Q: What does r2SCAN give for the (1 1 0) surface plane of IrRhGe$_4$ in I4$_1$/amd (6.2 Å thick film)?
A: The γ$_{surf}$ is 1.06 J/m^2.

Q: What does LDA give for CaAg$_2$Ge$_2$ in Fmmm?
A: The calculated E$_{gap}$ is 0.00 eV.

Q: What does r2SCAN give for SrFe$_2$O$_6$ in P$\bar{3}$1m (remark: not the ground state; doubtful)?
A: The electron effective mass is 2.19 m_e.

Q: What does PBEsol give for PtNi$_2$Al$_3$ in P$\bar{3}$m1?
A: The atomic volume is 12.7 Å3/atom.

Task: estimate the r2SCAN result for a cadmium atom occupying a bismuth lattice site in Y$_3$Sc$_3$RuBi$_2$ in P31m (sublattice concentration 1/6) (remark: doubtful: the average over energy may be far from the value at the Fermi level itself, and can even change the other way).
Answer: near-Fermi-level density of states (DOS, window half-width ≈ 0.4 eV) 0.865 states/eV per atom

Q: What does r2SCAN+D3(BJ)-ATM give for WMoSSe$_3$ in P2$_1$/m?
A: The hole effective mass (harmonic mean over directions) is 0.895 m_e.

Task: estimate the r2SCAN+SOC result for ZrNiAl-type LaPdSn.
Answer: near-Fermi-level density of states (DOS, window half-width ≈ 0.2 eV) 0.284 states/eV per atom

Q: What does r2SCAN give for Sr$_2$Ni in P$\bar{1}$?
A: The length of lattice vector a is 4.169 angstrom, the b-axis length is 6.954 angstrom, the c-axis length is 8.199 angstrom, the crystal density is 3.442 g/cm³, the mean nearest-neighbour distance is 2.743 angstrom and the mean separation ⟨d⟩ between strontium and its 3 closest neighbors is 3.107 angstrom.

Task: estimate the PBEsol result for KGeF$_3$ in P2$_1$/m.
Answer: heat of formation -2.47 eV per atom

Task: estimate the PBEsol result for a lead atom occupying a tin lattice site in In$_6$Sn in R$\bar{3}$ (sublattice concentration 1/5).
Answer: substitutional energy 0.09 eV

Task: estimate the r2SCAN result for the (11$\bar{2}$0) surface plane of Nb$_4$AgSnC$_2$ in P$\bar{6}$m2 (6.3 Å thick film).
Answer: work function Φ 3.71 eV

Task: estimate the HSE12s result for the (1 1 0) surface plane of HfPd$_2$Ag in P4/mmm (7.2 Å thick film) (remark: doubtful: it includes the strain energy of another functional's geometry).
Answer: γ$_{surf}$ 1.43 J/m^2

Q: What does r2SCAN give for the (0001) surface plane of CaIrO$_3$ (calcium iridate) in R$\bar{3}$ (14.5 Å thick film)?
A: The mean nearest-neighbour distance is 2.058 angstrom, the film thickness t from the outermost nuclear positions is 12.23 angstrom and the smallest interatomic separation is 1.967 angstrom.

Task: estimate the LDA result for the (1 1 0) surface plane of Ca$_4$Al$_2$N in I4$_1$/amd (8.5 Å thick film).
Answer: near-Fermi-level density of states (DOS, window half-width ≈ 0.2 eV) 0.462 states/eV per atom

Task: estimate the r2SCAN result for Ir substituting for Al in B2 NiAl in Pm-3m (1 in 16).
Answer: length of lattice vector a 2.868 angstrom, average distance from the impurity site to the 8 nearest atoms 2.561 angstrom and change in average atomic volume 0.483 %

Task: estimate the BEEF-vdW result for V substituting for In in rock-salt InSe in Fm-3m (6.25% V).
Answer: near-Fermi-level density of states (DOS, window half-width ≈ 0.4 eV) 0.447 states/eV per atom, spin polarization P close to the Fermi level 1.37 %, net magnetic moment of the simulation cell (spin only) 2.638 μ_B and largest local spin magnetic moment μ$_{spin}$ 2.295 μ_B

Task: estimate the BEEF-vdW result for HfMoGe in Pnma.
Answer: heat of formation -0.52 eV per atom

Q: What does HSE06 give for the (100) surface of Na2AgPO4 in I-42m (9.6 Å film)?
A: The VBM depth below vacuum is 5.75 eV.

Task: estimate the evGW@r2SCAN result for In$_2$Ga$_2$Al$_3$Sb$_7$ in P1.
Answer: calculated maximum gap around the Fermi energy 1.236 eV and calculated ε(lowest unoccupied) − ε(highest occupied) 1.236 eV

Q: What does PBEsol give for GaAl$_2$As$_3$ in Pmn2$_1$?
A: The heat of formation is -0.39 eV per atom.

Task: estimate the PBEsol result for a neutral Kr interstitial in MgY2Pd3Al4 in P-4m2 (30-atom cell, from the pure elements).
Answer: defect formation energy 4.69 eV

Q: What does PBEsol give for the (11$\bar{2}$0) surface plane of YScCSe in R3m (8.9 Å thick film)?
A: The EA is 3.27 eV.

Q: What does r2SCAN+D3(BJ) give for a sheet of Mg$_2$SeI$_2$ in P$\bar{3}$m1 (3L)?
A: The VBM depth below vacuum is 6.42 eV.

Q: What does optB86b-vdW give for the (100) surface of SrRuSb2 in P4/nmm (10.9 Å film)?
A: The near-Fermi-level density of states (DOS, window half-width ≈ 0.2 eV) is 0.830 states/eV per atom.

Task: estimate the PET-MAD-S 1.6 (machine-learned potential) result for a neutral calcium vacancy in Ca$_2$Ga$_7$Ge in P$\bar{4}$m2 (30 atoms per supercell, pure elements as reference).
Answer: defect formation energy 2.13 eV

Task: estimate the HSE06 result for a sulfur atom occupying an oxygen lattice site (site 1 of 3) in Ba$_5$Ta$_4$O$_{15}$ in P$\bar{3}$m1 (sublattice concentration 1/15).
Answer: calculated maximum gap around the Fermi energy 3.265 eV and calculated ε(lowest unoccupied) − ε(highest occupied) 3.265 eV
As measured, undoped Ba5Ta4O15 (layered perovskite type, P-3m1) has a band gap of 3.9 eV (powder).

Q: What does r2SCAN give for Ge substituting for As (site 1 of 2) in In2Al2PAs3 in Amm2 (1 in 12)?
A: The calculated maximum gap around the Fermi energy is 1.074 eV and the calculated ε(lowest unoccupied) − ε(highest occupied) is 0.000 eV.

Q: What does PET-OMat-S (machine-learned potential) give for a neutral Ga vacancy (site 1 of 4) in Ga4Al4P7As in R3m (48-atom cell, from the pure elements)?
A: The defect formation energy is 4.15 eV.

Task: estimate the MGGAC result for a zinc atom occupying an aluminum lattice site (site 1 of 4) in NiCu$_3$Al$_2$ in P3m1 (dopant: Zn, 25%).
Answer: spin polarization P close to the Fermi level -13.51 % and largest local spin magnetic moment μ$_{spin}$ 0.442 μ_B

Q: What does HSE06 give for a sulfur atom occupying a phosphorus lattice site in Sr$_2$Pd$_4$PSb$_3$ in P$\bar{4}$m2 (sublattice concentration 1/4)?
A: The substitutional energy is -0.29 eV.

Task: estimate the r2SCAN+D3(BJ)-ATM result for a molybdenum atom occupying a tungsten lattice site (next to 5 S and 1 Te) in W$_3$S$_4$Te$_2$ in Cm (sublattice concentration 1/9).
Answer: substitutional energy -0.33 eV

Task: estimate the r2SCAN+SOC result for a sulfur atom occupying a phosphorus lattice site in La$_3$Rh$_9$P$_2$ in P$\bar{3}$m1 (sublattice concentration 1/4).
Answer: near-Fermi-level density of states (DOS, window half-width ≈ 0.4 eV) 0.572 states/eV per atom